H interstitial in amorphous In-Al-Zn-O (In:Al:Zn = 3:1:2), averaged across samples | HSE06 (relaxed in HSE06) (remark: a learned potential made the glass; not checked against measurements; the RPA puts such levels lower in energy; some of its traps are shallow in r2SCAN, and may ionise in a larger cell) | (+1/-1) charge transition level below the conduction band minimum, between the most stable site of each charge state: -0.54 eV
Zn7MgSe8 (F-43m, no. 216), Hf substituting for Mg, ordered alloy | DFT-r2SCAN | distance between Hf and its nearest neighbor Se in the +2 charge state: 2.53 Å | displacement of Hf from the lattice site in charge state +2: 0.03 Å | distance between Hf and its nearest neighbor Se in the +1 charge state: 2.56 Å | displacement of Hf from the lattice site in charge state +1: 0.03 Å
the reaction H2* + Cl* → HCl* + H* on Al/Ru-terminated RuAl(110) | rev-vdW-DF2 (remark: not checked against measurements) | reaction energy with each species adsorbed separately: 1.14 eV
polar Pca2₁ phase of HfO2 with 3.12 cat.% Ca and 3.12 cat.% W, zero pressure, single Hf30CaWO64 SQS realization, uniform (no nucleation or domain walls) switching via Pbcm with through-plane O displacement past the cations | r2SCAN+rVV10 | average relative displacement of anions and cations on polarization reversal: 0.694 Å | effective anion charge averaged over the switching path: -2.04 e
clean W(110) single-crystal surface, ordered monolayer of the carboxylic acid C12H22O2 (R-COOH → RCOO* + ½ H2, R = undec-10-enyl), Γ = 3.54 molecules nm⁻², 1/cell | rev-vdW-DF2 (remark: not checked against measurements) | WF of the uncoated surface: 5.07 eV
baddeleyite (zirconium(IV) oxide), Tc substituting for Zr, charge -3, spin 1, about C1 symmetry, nucleus: Zr with 7 O at 2.13 to 2.30 Å and 1 Tc at 2.71 Å, 2.71 Å from the atom with the most spin | DD-PBE0 on HSE06 geometries (remark: not checked against measurements; this charge is never the stable one; the ground state is unsure) | e²qQ/h (⁹¹Zr): 27.7 MHz
amorphous indium gallium zinc oxide with an atomic ratio of In:Ga:Zn = 1:4:1, Ga atom (neighbours O at 1.91, 1.96 and 1.96 Å; H at 1.67 Å; nearest metal Ga at 2.64 Å; 1.67 Å from the defect) at an O vacancy with one H 2.2 Å away (charge 0; as H on metal; the missing O was bonded to 3 Ga; the metals nearest to the vacant site are Ga at 1.6 Å, Ga at 1.7 Å, Ga at 2.4 Å, Ga at 3.7 Å and Ga at 3.7 Å) | HSE06 on r2SCAN geometries (remark: not checked against measurements; a learned potential made the glass; this method's Ga and In couplings were 30 to 70% too small in two measured radicals; the isotropic part lacks core polarization; this form is never the stable one in HSE06) | A_iso(⁶⁹Ga): -172 MHz | ⁶⁹Ga principal hyperfine coupling (smallest in magnitude): -55.0 MHz | intermediate-magnitude principal value of the ⁶⁹Ga hyperfine tensor: -229 MHz | principal value of A(⁶⁹Ga) with the largest magnitude: -231 MHz
hydroxyl-covered (0001) face of alpha-Al2O3 with 15.3 bridged OH groups/nm², band of the antisymmetric N-C stretch of CH3 bonded to N (mixed with the bend of OH bonded to two Al; rock of CH3 bonded to N; one mode per cell) at the reacting site before the step O-H* + O-SiMe2(NMe2)* → (O)2SiMe2* + HNMe2 (earlier: SiMe2(NMe2)2 binds at O-H and loses NMe2 as HNMe2), simulation cell of 1.4 nm² | DFT-PBEsol (remark: such values missed their lab check in r2SCAN+rVV10) | ν̃_harm: 1199 cm⁻¹